Calculated properties

With phonons at Γ and the response to a field (r2SCAN), we obtain for Lu2Al3C3N (space group P63/mmc) (temperature: 900, bands: hse06, carriers: electrons, doping: 19) an AMSET input static dielectric constant ε$_0$ of 74.8 and an effective polar optical phonon energy ħω_po of 59 meV.
With r2SCAN meta-GGA, we obtain for In2W3O12 (space group Pbcn) a total (electronic + ionic) dielectric constant of 5.7.
Calculations on BiInSe2 (space group P63/mmc) with r2SCAN+rVV10 yield a bulk modulus B of 41 GPa.
With r2SCAN meta-GGA, we obtain for the (102) facet of Al4 Sb2 Se1 Sn1 (space group I-42m, tetragonal) a surface energy γ of 0.63 J/m².
With DFT (PBEsol), we obtain for Li1 O4 Sn1 Zn2 (space group I-42m, tetragonal) a logarithmic average phonon frequency ω$_{log}$ of 20.0 meV, a clean-limit London penetration depth of 101 nm, a coherence length ξ of the defect-free superconductor of 28 nm, a relative spread of the superconducting gap Δ$_k$ across the Fermi surface of 26 % and a λ⟨ω²⟩ of 495 meV².
Calculations on Au1 O2 Sc1 (space group R-3m, rhombohedral) (temperature: 300) with r2SCAN meta-GGA yield a lattice thermal conductivity κ$_L$ in the c direction at 300 K from the phonon BTE with the r2SCAN functional of 22.42 W/mK.
Calculations on As1 F2 Ni4 O8 P1 (space group P2$_1$/c, monoclinic) (temperature: 300) with Boltzmann equation in PET-OMat, on a structure that the potential relaxed and DFT didn't yield a mean lattice thermal conductivity κ$_L$ at 300 K (BTE, machine learning potential) of 2.55 W/mK, a maximum directional lattice thermal conductivity κ$_{lat}$ at T = 300 K (BTE with MLIP force constants) of 2.84 W/mK, a phonon thermal conductivity κ$_{ph}$ in the direction where it is lowest, from the Boltzmann equation with an ML potential at 300 K of 2.25 W/mK, a mean lattice contribution to the thermal conductivity at 300 K with all elements monoisotopic (Boltzmann equation, machine-learnt potential) of 2.56 W/mK, a mode-averaged relative phonon linewidth ⟨Γ/ω⟩ (MLFF + BTE, 300 K) of 2.71 % and a wave-like tunneling fraction of κ$_L$ at 300 K from the Boltzmann transport equation with a machine learning potential of 24.88 %.
With r2SCAN+rVV10, we obtain for Bi2 Cl1 I1 O2 (space group Pmma, orthorhombic) a shear modulus of 16 GPa and a modulus of elasticity in tension of 41 GPa.
Calculations on Co1 Rh3 Sb1 Sc3 Te3 Zr1 (space group Cm, monoclinic) with r2SCAN+rVV10 yield a mean atomic volume of 19.9 A^3/atom.
Calculations on CdBeSe2 (space group I-42d) with DD-r2SCANH with spin-orbit coupling yield a calculated E$_g$ of 3.12 eV.
Calculations on BaTeF6 (space group P21/c) with HSE06 hybrid DFT yield a calculated minimum vertical gap between the valence and conduction bands of 6.57 eV.
Calculations on C2 Si1 Zr3 (space group P6$_3$/mmc, hexagonal) with r2SCAN meta-GGA yield a calculated E$_g$ of 0.00 eV.
Calculations on Ir1 P1 Te1 (space group P2$_1$3, cubic) with HSE06 hybrid DFT yield a calculated minimum vertical gap between the valence and conduction bands of 2.27 eV, a density of 10.64 g/cm3 and an E$_{compound}$ − E$_{competing}$ phases of -22 meV per atom.
Calculations on Mg1 Te1 (space group R-3m, rhombohedral) (temperature: 900, bands: hse06, carriers: electrons, doping: 19) with AMSET without the carriers' screening of phonons (r2SCAN's bands fitted to HSE06's, with spin-orbit coupling) yield a Seebeck coefficient calculated with AMSET at 900 K and an electron concentration of 10¹⁹ cm⁻³ of -440 uV/K, a maximum n-type power factor at 900 K (AMSET) of 13.7 μW/(cm K²), a maximum n-type power factor along the best axis at 900 K (AMSET) of 19.3 μW/(cm K²), a best-to-worst-axis S²σ ratio at 900 K from AMSET, at the electron concentration that maximizes the best-axis S²σ of 6.5 and a maximum n-type thermoelectric figure of merit at 900 K for an assumed κ$_L$ of 0.84.
With HSE06 hybrid DFT, we obtain for Ba2 Ga1 La1 O5 (space group P2$_1$/c, monoclinic) (temperature: 300) a phonon thermal conductivity κ$_{ph}$ at 300 K in the best heat-conducting direction, calculated with HSE06 of 1.30 W/mK, a direction-averaged LTC in the isotopically pure limit at 300 K (phonon BTE at the HSE06 level) of 1.26 W/mK, a proportion of heat-carrying phonon scattering due to 4-phonon interactions at 300 K (Peierls-Boltzmann equation, HSE06 hybrid functional) of 13.5 %, a κ-weighted median phonon MFP (HSE06, BTE, 300 K) of 9.8 nm, a lattice thermal conductivity κ$_a$ at 300 K (Boltzmann transport, HSE06 hybrid functional) of 1.18 W/mK and a κ$_{ph}$,b (300 K, HSE06 BTE) of 1.29 W/mK.
With r2SCAN-L, we obtain for Ba1 F8 Mo1 (space group P422, tetragonal) (element: F) a mean ¹⁹F isotropic shielding of -126 ppm and a range of ¹⁹F NMR shieldings across sites of 0 ppm.